Computed values

When InGaZnO4 (space group R3m) with 4% Sn substitution on the In sublattice (4.9×10²⁰ cm⁻³) (crystal with separate Ga and Zn layers, neutral dopants in a periodic supercell, undoped r2SCAN lattice parameters, without SOC) is calculated with LAK on r2SCAN geometries (remark: the same calculation in HSE06 missed its lab check), the Fermi energy measured from the top of the valence band is 2.687 eV, the blue shift of the absorption edge is 0.712 eV, the electron effective mass from the plasma frequency is 0.362 m_0 and the ħω_p is 1.37 eV.

When the reaction Al(CH3)3F* → Al(CH3)3* + F* on W(110) is calculated with harmonic transition-state theory on optB88-vdW//rev-vdW-DF2 (remark: the same calculation in rev-vdW-DF2 missed its lab check on barriers; only an estimate, as no saddle converged), the log10 of the backward rate constant in site⁻¹ s⁻¹ at 300 °C and unit coverages is 11.5.

When the gas-phase ligand exchange Ir(acac)(CO)2 + Si2H6 → IrH(CO)2 + CH3C(O)CHC(CH3)OSiH2SiH3 (acac: acetylacetonate) is calculated with transition-state theory with Eckart tunneling on PW6B95-D3(BJ)//ωB97X-D3(BJ) (remark: not checked against measurements), the decadic logarithm of the reaction rate constant in cm³ per molecule per second at 100 °C in the high-pressure limit is -28.4, the decadic logarithm of the reaction rate constant in cm³ per molecule per second at 200 °C in the high-pressure limit is -25.4, the decadic logarithm of the reaction rate constant in cm³ per molecule per second at 300 °C in the high-pressure limit is -23.5 and the decadic logarithm of the reaction rate constant in cm³ per molecule per second at 400 °C in the high-pressure limit is -22.1.

When bcc Mo asymmetric Σ27 35.4° (1 -4 1)/(-11 -4 5) grain boundary with interstitial O (ML-potential energy ranking 3 of 87 (1 = lowest energy), solute loading 0.79 atoms per nm²) is calculated with r2SCAN + Landauer transport (remark: this method missed its lab check on pure metals' clean boundaries), the ΔRA relative to the clean boundary is 0.017 fΩ m², the resistance-area product is 0.962 fΩ m², the mean electron reflectance with the (1 -4 1) grain as the incident side is 54.3 %, the mean electron reflectance with the (-11 -4 5) grain as the incident side is 53.6 % and the Landauer–Büttiker conductance per unit area is 0.5612 ×10¹⁵ S/m².

We ran CCSD(T)//PBE0-D3(BJ) on the gas-phase reaction [BaEt2]2 → 2 BaEt2 (remark: not checked against measurements) and found that its heat of dissociation at 298 K is 214.6 kJ mol⁻¹.

When Pt_6 cluster on bare TaN(100) with a distorted cubic structure of the substrate (unreacted adsorbed state) is calculated with r2SCAN+rVV10 (remark: this method missed its lab check; the thin slab's layers came apart, and that gain counts as binding; the program warned about an electronic state; the slab's magnetism may be an artefact; a soft, vacancy-free slab, unlike the real crystal), the energy of the heaped or upright form less the flat-lying form is 1.12 eV.

When Ca and Ti co-doped wurtzite AlN (16.7% and 16.7% of cation sites, respectively) ((0001) film, +2% biaxial strain, one Al32Ca8Ti8N48 SQS) is calculated with r2SCAN+rVV10, the volume/cation is 23.78 Å^3, the unit-cell c/a ratio is 1.508, the mean wurtzite internal parameter u is 0.3960 and the half the trace of the in-plane stress tensor (tensile positive) is 5.9 GPa.

We ran HISS on a Si vacancy near the interface of pseudomorphic Si0.75Ge0.25 on Si(001) (0.7 Å into the Si from interface 1, at a site bonded to 4 Si) (remark: one site in one model; one charge is only metastable; a nearby site is lower; a lower state of another sort isn't counted; the same calculation in HSE06 missed its lab check) and found that its defect transition level (+2/+1) above EV of Si0.75Ge0.25 is -0.13 eV.

We ran r2SCAN-D4/SMD//B3LYP-D4 on the aqueous oxidation of the Si-Si bond of SiH2(SiH3)-SiH3 (a cluster model of silicon) by HO2⁻ (3 further explicit waters, etchant at 1 mol/L, an alternative to the lowest path found, multistep oxidation) (remark: this method missed its lab check) and found that its activation free energy at 25 °C (largest rise from the reactants or any earlier minimum) is 28.9 kJ mol⁻¹.

When the gas-phase reaction Nb(OtBu)5 → Nb(OtBu)4 + OtBu is calculated with a collision-limit estimate on ωB97M-V//PBE0-D3(BJ) (remark: not checked against measurements), the log10 k∞ (s⁻¹), upper bound, 200 °C is -18.5, the log10 k∞ (s⁻¹), upper bound, 300 °C is -11.7 and the log10 k∞ (s⁻¹), upper bound, 400 °C is -7.0.

We ran GGA-PBEsol on Lu-doped wurtzite AlN with Lu on 33.3% of cation sites ((0001) layer, 0% biaxial strain, one quasi-random Al32Lu16N48 structure, lowest polarization-inversion path found with no constraint on the path, 48 formula units) (remark: not checked against measurements) and found that its switching barrier Eb is 49.7 meV per formula unit.

When a vacuum-separated HfO2 (111) slab containing 5 cation planes and constructed from the non-centrosymmetric orthorhombic structure (space group Pca2_1) (polar axis [001], F-substituted surfaces, 2 O per 45 Å² on each face exchanged for 2 F apiece) is calculated with r2SCAN+rVV10 (remark: not checked against measurements; it may have no barrier to the lower form; only metastable), the interlayer spacing between cation layers 1 and 2 (numbered from the positively polarized surface) is 3.077 Å, the interlayer spacing between cation layers 2 and 3 (numbered from the positively polarized surface) is 2.955 Å, the interlayer spacing between cation layers 3 and 4 (numbered from the positively polarized surface) is 2.966 Å and the interlayer spacing between cation layers 4 and 5 (numbered from the positively polarized surface) is 2.975 Å.